First-principles data

| Formula | Space group | Case | Functional | Remark | Result |
|---|---|---|---|---|---|
| amorphous 10:1:1 indium-gallium-zinc oxide | - | O atom (bonded to 4 In; 3.35 Å from the defect) at an O vacancy (charge 0; the missing O was bonded to 3 In and 1 Ga; nearest metals Ga at 1.7 Å, In at 1.9 Å, In at 2.4 Å, In at 2.9 Å and In at 3.5 Å) | HSE06 on r2SCAN geometries | such values missed their lab check; a learned potential made the glass; the sign means little, as η is near 1 | quadrupole coupling C_Q of ¹⁷O -2.67 MHz |
| hydroxylated monoclinic-phase HfO<sub>2</sub>(001) at 7.6 bridging OH per nm² | - | reaction O-H* + O-Ti(OiPr)3* → (O)2Ti(OiPr)2* + iPrOH (later ligand exchange; following O-H* + Ti(OiPr)4 → O-Ti(OiPr)3* + iPrOH; the grafted Ti is bonded to two O and one OH of the surface), 1.06 nm² supercell | HSE06-D3(BJ)//r2SCAN+rVV10 | r2SCAN+rVV10 missed its lab check on barriers; the path ends above the lowest product, and the step's own rise may be far lower | overall barrier (largest rise from any state to a later one, desorption included) 1.62 eV |
| wurtzite gallium mononitride | - | In<sub>Ga</sub>–Si<sub>Ga</sub> center, charge +1, C1 symmetry, local vibrational mode: the 5th highest of 7, in a phonon gap | DFT-r2SCAN | - | share of the mode's kinetic energy (on the defect's Si) 0.42; share of the mode's kinetic energy (on an N 1.76 Å from the defect's Si) 0.13; share of the mode's kinetic energy (on an N 1.78 Å from the defect's Si) 0.06; share of the mode's kinetic energy (on an N 1.77 Å from the defect's Si) 0.06; share of the mode's kinetic energy (on an N 1.79 Å from the defect's Si) 0.05; share of the mode's kinetic energy (on a nearby In) 0.02 |
| reaction IrCl3* + Si* → IrCl2* + SiCl* on Si-terminated IrSi(011) (axes b < a < c) precovered with 7.6 Si per nm² | - | surface cell area 1.57 nm² | optB88-vdW//rev-vdW-DF2 | the same calculation in rev-vdW-DF2 missed its lab check on clean surfaces' barriers; the surface itself rearranges; the clean surface was searched harder than the layer; the clean surface's value is doubtful | energy of the transition state less that on the clean surface, both relative to the gas -0.79 eV |
| β-trisilicon tetranitride | P6<sub>3</sub>/m, No. 176 | point defect Ta<sub>Si</sub> | DFT-HSE06 | a charge may not be stable; the carriers may be the host's own; this method missed its lab check | lowest stable charge -4 e |
| diffusion of the pair of substitutional Zn and a vacancy on Ru sites along the Σ5 (310)[001] symmetric tilt grain boundary in CsCl-type RuAl | - | - | DFT-r2SCAN | not checked against measurements | migration barrier (along [001]) 1.80 eV |
| single Co adatom on Mg-substituted Ru(0001) (Mg in 1/4 of the top layer) | - | - | DFT-PBEsol | the added element's arrangement is assumed | distance to the nearest Ru atom (at its lowest site) 2.31 Å; height above the clean surface's outermost atom (at its lowest site) 0.95 Å; Bader charge (at its lowest site) -0.13 e; magnitude of its Hirshfeld spin moment (at its lowest site) 1.52 μB |
| non-crystalline Ga<sub>2</sub>O<sub>3</sub> | - | Ga atom (bonded to 4 O at 1.82 to 1.90 Å), quenched sample no. 7, free of defects | DFT-r2SCAN | such values missed their lab check; a learned potential made the glass | quadrupole coupling C_Q of ⁷¹Ga 20.1 MHz; field-gradient asymmetry η 0.72 |